Relaxed structures from a DFT study of an O vacancy in a stack of monoclinic HfO2(010) between Mo(110) electrodes

They can include metastable forms and reference structures, such as a clean host or a free molecule. Learned potentials proposed many of the starting structures, and made any amorphous part.

A periodic cell (Hf56Mo75O111), relaxed in r2SCAN:
242
Lattice="10.59 0 0 -1.6816 10.0883 0 0.6864 0.2743 29.7696" pbc="T T T"
Mo 1.24 3.595 0.026
Mo 6.812 7.621 0.018
Mo 9.142 2.899 0.06
Mo 1.402 6.316 0.112
Mo 1.695 8.901 0.065
Mo 9.004 0.206 0.164
Mo 6.686 5.012 0.158
Mo 4.962 0.588 2.134
Mo 2.737 5.296 2.149
Mo 7.615 1.237 2.169
Mo -0.199 1.921 2.236
Mo 2.464 2.599 2.194
Mo 5.169 3.267 2.153
Mo 7.919 3.96 2.183
Mo -0.027 4.604 2.201
Mo 5.404 5.942 2.181
Mo 8.161 6.681 2.205
Mo 0.258 7.266 2.197
Mo 3.022 7.986 2.152
Mo 5.705 8.652 2.169
Mo 8.446 9.341 2.204
Mo 0.548 9.995 2.178
Mo 8.867 0.242 4.415
Mo 0.994 0.915 4.399
Mo 3.706 1.595 4.371
Mo 6.418 2.271 4.374
Mo 9.116 2.936 4.409
Mo 1.249 3.607 4.391
Mo 3.956 4.284 4.372
Mo 6.665 4.964 4.403
Mo 9.381 5.618 4.427
Mo 1.495 6.279 4.38
Mo 4.22 6.972 4.38
Mo 6.938 7.64 4.383
Mo -0.951 8.317 4.434
Mo 1.769 8.983 4.361
Mo 4.472 9.66 4.395
Mo 2.965 7.953 6.535
Mo 4.943 0.555 6.577
Mo 7.654 1.262 6.585
Mo 10.354 1.912 6.63
Mo 2.522 2.614 6.573
Mo 5.197 3.277 6.593
Mo 7.902 3.952 6.636
Mo 0.018 4.622 6.618
Mo 2.717 5.287 6.575
Mo 5.461 5.979 6.61
Mo 0.288 7.325 6.606
Mo 5.69 8.65 6.638
Mo 8.402 9.316 6.642
Mo 0.55 10.021 6.606
Mo 8.123 6.628 6.692
Mo 1.1 0.919 8.69
Mo 6.359 2.248 8.682
Mo 9.163 2.865 8.745
Mo 4.033 7.03 8.652
Mo 1.781 8.965 8.697
Mo 8.769 0.201 8.81
Mo 3.799 1.669 8.847
Mo 1.381 3.546 8.756
Mo 3.925 4.345 8.803
Mo 9.5 5.611 8.761
Mo -0.94 8.322 8.81
Mo 4.541 9.71 8.776
Mo 6.444 5.037 8.894
Mo 1.41 6.178 8.929
Mo 7.022 7.635 8.928
O 3.481 8.562 10.267
O 6.814 3.489 10.374
O 9.414 4.216 10.38
O 0.459 9.171 10.379
O 9.044 1.481 10.532
O 6.722 6.268 10.681
O 3.574 1.445 10.844
O 1.465 6.47 10.974
Hf 0.019 2.652 11.308
Hf 5.032 7.424 11.26
Hf 5.231 2.549 11.401
Hf -0.307 7.411 11.394
Hf 2.663 4.931 11.611
Hf 7.907 4.76 11.728
Hf 2.106 9.734 11.726
Hf 7.451 9.907 11.78
O 5.539 0.75 12.29
O 0.267 0.838 12.273
O 4.427 5.862 12.321
O 9.652 5.847 12.447
O 1.345 3.546 12.632
O 6.036 8.534 12.667
O 3.974 3.468 12.815
O 8.669 8.478 12.789
O 9.272 3.408 12.873
O 6.602 3.475 12.856
O 3.363 8.428 12.938
O 0.738 8.472 12.851
O 8.137 0.842 13.234
O 2.892 0.783 13.295
O 7.148 5.884 13.282
O 1.958 5.821 13.4
Hf 0.148 4.859 13.911
Hf 5.393 4.869 13.91
Hf 4.699 9.84 13.874
Hf -0.558 9.862 13.87
Hf 2.762 2.56 14.295
Hf 8.03 2.584 14.34
Hf 7.297 7.616 14.316
Hf 2.015 7.606 14.359
O 6.28 1.516 14.939
O 0.983 1.558 14.875
O 5.433 6.645 14.925
O 0.157 6.601 14.964
O 8.698 9.026 15.335
O 1.528 3.949 15.437
O 4.167 3.967 15.358
O 9.469 3.975 15.391
O 3.406 9.028 15.412
O 6.061 9.011 15.407
O 6.797 3.976 15.463
O 0.741 9.014 15.463
O 8.121 6.597 15.843
O 3.638 1.564 15.855
O 8.943 1.554 15.852
O 2.824 6.594 15.923
Hf 0.129 2.578 16.46
Hf 5.415 2.577 16.475
Hf -0.701 7.625 16.485
Hf 4.6 7.624 16.505
Hf 2.829 4.825 16.925
Hf 8.128 4.821 16.934
Hf 2.017 9.882 16.92
Hf 7.311 9.886 16.904
O 10.755 0.834 17.53
O 4.625 5.851 17.541
O 9.899 5.855 17.548
O 5.454 0.842 17.558
O 5.883 8.503 17.948
O 1.368 3.441 17.955
O 4.062 3.443 18.044
O 6.744 3.437 17.959
O 0.591 8.487 17.962
O 8.524 8.492 18.021
O 3.238 8.498 18.062
O 2.811 0.831 18.445
O 8.108 0.833 18.432
O 7.248 5.879 18.441
O 1.982 5.865 18.458
Hf 0.183 4.845 19.066
Hf 5.495 4.839 19.081
Hf -0.637 9.881 19.064
Hf 4.654 9.89 19.081
Hf 2.775 2.579 19.521
Hf 8.082 2.593 19.495
Hf 1.939 7.62 19.516
Hf 7.23 7.626 19.502
O 1.022 1.541 20.127
O 6.309 1.553 20.142
O 0.159 6.61 20.125
O 5.452 6.595 20.138
O 9.493 3.947 20.468
O 8.654 9.01 20.518
O 1.562 3.973 20.638
O 4.209 3.976 20.564
O 6.856 3.978 20.629
O 0.712 9.022 20.633
O 3.364 9.018 20.563
O 6.003 9.007 20.637
O 8.971 1.54 21.011
O 8.102 6.587 21.03
O 3.656 1.561 21.056
O 2.806 6.592 21.068
Hf 0.146 2.588 21.652
Hf 5.444 2.59 21.669
Hf -0.723 7.635 21.656
Hf 4.576 7.614 21.688
Hf 2.865 4.84 22.123
Hf 8.139 4.839 22.097
Hf 2.001 9.877 22.099
Hf 7.29 9.883 22.075
O 5.457 0.837 22.732
O 10.765 0.814 22.682
O 9.929 5.849 22.677
O 4.647 5.855 22.743
O 6.751 3.438 23.135
O 9.383 3.421 23.125
O 1.468 3.466 23.138
O 0.548 8.509 23.143
O 3.193 8.491 23.239
O 5.83 8.485 23.175
O 8.483 8.472 23.173
O 4.112 3.453 23.263
O 8.101 0.786 23.613
O 2.883 0.783 23.688
O 2.023 5.884 23.694
O 7.291 5.869 23.673
Hf 0.212 4.872 24.228
Hf -0.706 9.896 24.244
Hf 5.534 4.823 24.299
Hf 4.591 9.897 24.265
Hf 2.849 2.561 24.687
Hf 8.169 2.552 24.654
Hf 1.85 7.657 24.711
Hf 7.184 7.656 24.688
O 1.079 1.596 25.171
O 0.086 6.642 25.239
O 6.415 1.499 25.364
O 5.407 6.588 25.355
O 9.526 3.998 25.566
O 8.521 9.065 25.643
O 6.937 3.885 25.787
O 4.312 4.03 25.838
O 3.23 9.059 25.773
O 1.621 3.929 25.902
O 0.562 8.98 25.874
O 5.874 8.984 25.89
O 9.247 1.49 26.09
O 3.882 1.671 26.245
O 2.688 6.652 26.335
O 7.993 6.683 26.307
Hf 4.447 7.662 26.805
Hf 0.347 2.557 26.894
Hf 9.733 7.685 26.87
Hf 5.695 2.558 26.994
Hf 8.296 4.829 27.161
Hf 2.967 4.851 27.2
Hf 1.568 10.139 27.234
Hf 7.003 10.055 27.217
O 1.511 1.023 27.607
O 10.048 5.827 27.626
O 7.218 1.324 27.916
O 9.348 3.261 27.924
O 4.542 5.994 28.057
O 6.65 4.104 28.295
O 8.527 9.06 28.303
O 4.967 0.348 28.384
Mo 1.72 1.289 29.638
Mo 10.072 6.017 29.619
Mo 5.048 9.988 29.557
Mo 4.586 4.484 29.66
Mo 5 7.297 29.711
Mo -0.274 8.577 29.7
Mo 4.35 1.886 29.767
Mo 7.188 2.496 29.754

A periodic cell (Hf56Mo75O111), relaxed in HSE06:
242
Lattice="10.59 0 0 -1.6816 10.0883 0 0.6864 0.2743 29.7696" pbc="T T T"
Mo 3.653 1.612 0.022
Mo 6.477 2.222 0.008
Mo 9.132 2.867 0.073
Mo 1.244 3.571 0.073
Mo 6.807 7.628 0.051
Mo 1.677 8.888 0.115
Mo 9.003 0.204 0.194
Mo 6.682 4.997 0.18
Mo 1.371 6.324 0.164
Mo 4.955 0.574 2.151
Mo 7.6 1.227 2.177
Mo 2.46 2.575 2.213
Mo 5.159 3.255 2.163
Mo 7.914 3.952 2.18
Mo -0.036 4.582 2.213
Mo 2.728 5.285 2.171
Mo 5.398 5.927 2.187
Mo 8.153 6.674 2.222
Mo 0.245 7.242 2.218
Mo 3.021 7.971 2.165
Mo 5.703 8.641 2.185
Mo 8.433 9.336 2.218
Mo 0.54 9.979 2.193
Mo -0.207 1.907 2.252
Mo 8.862 0.226 4.422
Mo 0.991 0.902 4.398
Mo 3.7 1.582 4.376
Mo 6.419 2.259 4.374
Mo 9.107 2.916 4.41
Mo 1.245 3.593 4.396
Mo 3.949 4.267 4.37
Mo 6.658 4.947 4.399
Mo 9.373 5.595 4.426
Mo 1.494 6.26 4.383
Mo 4.217 6.957 4.381
Mo 6.933 7.626 4.377
Mo -0.953 8.306 4.443
Mo 1.762 8.967 4.359
Mo 4.468 9.645 4.4
Mo 2.961 7.933 6.525
Mo 4.947 0.538 6.565
Mo 7.649 1.244 6.581
Mo 10.351 1.895 6.622
Mo 2.522 2.597 6.569
Mo 5.199 3.255 6.586
Mo 7.904 3.931 6.624
Mo 0.017 4.606 6.602
Mo 2.716 5.272 6.562
Mo 5.463 5.959 6.593
Mo 0.288 7.31 6.591
Mo 5.686 8.632 6.626
Mo 8.405 9.307 6.633
Mo 0.552 10.011 6.609
Mo 8.124 6.604 6.679
Mo 4.022 7.022 8.625
Mo 1.135 0.881 8.686
Mo 6.343 2.243 8.662
Mo 9.174 2.845 8.714
Mo 1.386 3.516 8.716
Mo 9.511 5.588 8.725
Mo 1.789 8.935 8.69
Mo 4.526 9.684 8.741
Mo 8.769 0.184 8.769
Mo 3.814 1.662 8.831
Mo 3.926 4.346 8.768
Mo -0.923 8.286 8.759
Mo 6.432 5.016 8.872
Mo 1.405 6.159 8.902
Mo 7.021 7.615 8.869
O 3.493 8.523 10.227
O 6.806 3.493 10.346
O 9.393 4.203 10.345
O 0.413 9.201 10.317
O 9.062 1.472 10.483
O 6.737 6.25 10.625
O 3.572 1.467 10.818
O 1.454 6.467 10.936
Hf 5.083 7.401 11.195
Hf 0.013 2.664 11.277
Hf 5.222 2.569 11.377
Hf -0.296 7.412 11.358
Hf 2.667 4.949 11.587
Hf 7.909 4.758 11.71
Hf 2.101 9.762 11.703
Hf 7.431 9.927 11.767
O 5.513 0.775 12.284
O 0.233 0.866 12.277
O 4.42 5.895 12.31
O 9.645 5.865 12.419
O 1.331 3.571 12.604
O 6.009 8.546 12.643
O 3.966 3.495 12.801
O 6.595 3.494 12.838
O 0.718 8.493 12.814
O 8.642 8.511 12.781
O 9.26 3.428 12.854
O 3.315 8.487 12.947
O 8.111 0.858 13.209
O 7.128 5.906 13.244
O 2.867 0.801 13.262
O 1.938 5.845 13.369
Hf 0.147 4.874 13.892
Hf 5.389 4.888 13.893
Hf -0.569 9.877 13.851
Hf 4.683 9.853 13.86
Hf 2.761 2.569 14.285
Hf 8.025 2.592 14.331
Hf 2.002 7.622 14.346
Hf 7.288 7.627 14.303
O 6.287 1.525 14.939
O 0.996 1.564 14.878
O 5.445 6.649 14.929
O 0.156 6.611 14.955
O 4.17 3.972 15.349
O 8.696 9.029 15.329
O 1.529 3.955 15.419
O 9.472 3.978 15.377
O 0.739 9.02 15.447
O 3.406 9.033 15.417
O 6.058 9.017 15.394
O 6.801 3.98 15.452
O 3.649 1.57 15.835
O 8.955 1.56 15.831
O 8.129 6.602 15.822
O 2.834 6.601 15.897
Hf 0.127 2.588 16.451
Hf 5.413 2.587 16.47
Hf -0.706 7.633 16.476
Hf 4.597 7.633 16.5
Hf 2.83 4.84 16.916
Hf 8.128 4.834 16.927
Hf 2.018 9.894 16.913
Hf 7.311 9.899 16.896
O 10.741 0.851 17.537
O 5.439 0.858 17.567
O 4.609 5.867 17.55
O 9.887 5.868 17.55
O 1.368 3.46 17.947
O 5.88 8.521 17.945
O 4.059 3.461 18.041
O 6.74 3.455 17.956
O 0.587 8.505 17.956
O 8.521 8.51 18.017
O 3.235 8.516 18.062
O 2.798 0.845 18.432
O 8.095 0.848 18.419
O 1.968 5.881 18.443
O 7.236 5.893 18.428
Hf 0.186 4.858 19.063
Hf 5.497 4.851 19.081
Hf -0.634 9.895 19.061
Hf 4.657 9.903 19.08
Hf 2.778 2.585 19.522
Hf 8.085 2.6 19.495
Hf 1.941 7.627 19.517
Hf 7.233 7.633 19.503
O 1.039 1.546 20.139
O 0.176 6.613 20.138
O 6.327 1.557 20.156
O 5.47 6.6 20.151
O 9.503 3.949 20.473
O 8.662 9.012 20.521
O 1.571 3.974 20.641
O 4.218 3.976 20.569
O 6.863 3.98 20.631
O 0.72 9.023 20.636
O 3.373 9.019 20.567
O 6.012 9.009 20.64
O 8.988 1.545 21.005
O 3.677 1.563 21.048
O 8.121 6.591 21.022
O 2.825 6.596 21.061
Hf 0.15 2.594 21.657
Hf 5.449 2.593 21.675
Hf -0.718 7.641 21.662
Hf 4.582 7.62 21.694
Hf 2.872 4.849 22.129
Hf 8.145 4.848 22.102
Hf 2.01 9.886 22.105
Hf 7.299 9.893 22.08
O 10.76 0.826 22.701
O 9.922 5.863 22.699
O 5.454 0.848 22.754
O 4.641 5.866 22.759
O 9.388 3.437 23.132
O 6.756 3.452 23.143
O 1.472 3.481 23.151
O 0.555 8.519 23.155
O 3.198 8.506 23.246
O 5.836 8.498 23.187
O 8.489 8.487 23.18
O 4.115 3.467 23.275
O 8.103 0.795 23.618
O 2.876 0.795 23.684
O 2.015 5.896 23.691
O 7.285 5.882 23.668
Hf 0.219 4.881 24.237
Hf 5.544 4.83 24.307
Hf -0.695 9.901 24.255
Hf 4.604 9.904 24.28
Hf 2.859 2.56 24.704
Hf 8.181 2.554 24.668
Hf 1.865 7.662 24.728
Hf 7.196 7.661 24.703
O 1.096 1.593 25.195
O 0.114 6.644 25.272
O 6.446 1.502 25.39
O 5.434 6.588 25.376
O 9.544 3.989 25.58
O 8.544 9.055 25.659
O 6.951 3.89 25.794
O 3.26 9.04 25.785
O 1.642 3.917 25.929
O 4.326 4.027 25.858
O 0.584 8.988 25.893
O 5.893 8.981 25.913
O 9.251 1.489 26.121
O 3.911 1.656 26.249
O 2.726 6.637 26.332
O 8.022 6.676 26.303
Hf 4.467 7.648 26.827
Hf 0.361 2.546 26.919
Hf 9.745 7.687 26.883
Hf 5.709 2.576 27.01
Hf 2.98 4.85 27.229
Hf 8.313 4.827 27.176
Hf 6.985 10.07 27.258
Hf 1.577 10.151 27.268
O 1.523 1.018 27.638
O 10.046 5.834 27.659
O 9.38 3.276 27.947
O 7.19 1.309 27.958
O 4.543 5.984 28.095
O 6.692 4.085 28.308
O 8.512 9.088 28.353
O 4.955 0.305 28.455
Mo 10.054 6.036 29.632
Mo 5.019 9.983 29.592
Mo 1.72 1.287 29.66
Mo 4.552 4.489 29.708
Mo -0.306 8.556 29.718
Mo 4.997 7.291 29.754
